Computed values

S$_{5}$Ta (P2$_{1}$/m, #11) was studied in rVV10, where its density of states within about 0.4 eV of the Fermi level equals 0.312 states/eV per atom, its shear modulus (Hill average) equals 15.55 GPa, its Young's modulus (Hill average) equals 40.44 GPa and its Poisson's ratio (Hill average) equals 0.301.
Within r2SCAN meta-GGA, a substitutional Ag impurity at the Rh site in In$_{2}$IrRh (P4/mmm, #123) (sublattice concentration 1/8) is found to have a density of states within about 0.4 eV of the Fermi level of 0.423 states/eV per atom.
Within BEEF-vdW, a substitutional Sr impurity at the Y site (next to 7 Pd) in CuPd$_{3}$Y$_{4}$ (Pmm2, #25) (sublattice concentration 1/16) is found to have a density of states within about 0.4 eV of the Fermi level of 0.699 states/eV per atom.
Within DFT (PBEsol), Cu substituting for Li in LiBa2RuO6 (Fm-3m) (1 in 4) is found to have a density of states within about 0.4 eV of the Fermi level of 0.583 states/eV per atom, a spin polarisation near the Fermi level of 11.31 %, a net spin moment of the cell of 2.406 μB and a largest spin moment on one atom of 0.372 μB.
Within DFT (PBEsol), a neutral Zr monovacancy (site 1 of 5) in C$_{3}$Hf$_{2}$N$_{4}$Zr$_{5}$ (Cm, #8) (calculated in a cell of 42 atoms) is found to have a density of states within about 0.4 eV of the Fermi level of 0.260 states/eV per atom.
Within r2SCAN meta-GGA, a neutral Mg-on-Rh antisite in Mg4RhNi (P4/mmm) (24-atom cell) is found to have a density of states within about 0.4 eV of the Fermi level of 0.411 states/eV per atom.
Within DFT-LDA, AsCu$_{3}$S$_{4}$ (P$\bar{4}$3m, #215) is found to have a density of states within about 0.4 eV of the Fermi level of 0.365 states/eV per atom.
CoGeMgRu (F$\bar{4}$3m, #216) was studied in r2SCAN meta-GGA, where its density of states within about 0.4 eV of the Fermi level equals 0.541 states/eV per atom.
Within HSE06 hybrid DFT, a neutral Sr-on-Sn antisite (5-fold site) in Sr2Au4AgSn3 (P-4m2) (30-atom cell) is found to have a density of states within about 0.4 eV of the Fermi level of 0.304 states/eV per atom.
Ni6BSi2 (P31m) was studied in AM05, where its density of states within about 0.4 eV of the Fermi level equals 0.488 states/eV per atom.
Within HSE06 hybrid DFT, a substitutional Mn impurity at the Sc site in HfPd$_{6}$Sc (P6$_{3}$/mmc, #194) (sublattice concentration 1/4) is found to have a density of states within about 0.4 eV of the Fermi level of 0.254 states/eV per atom, a spin polarisation near the Fermi level of 1.33 %, a net spin moment of the cell of 4.293 μB and a largest spin moment on one atom of 4.509 μB.
A substitutional In impurity at the Au site (8-fold site) in Au$_{6}$Mg (P4/mmm, #123) (sublattice concentration 1/24) was studied in r2SCAN+SOC, where its density of states within about 0.4 eV of the Fermi level equals 0.289 states/eV per atom.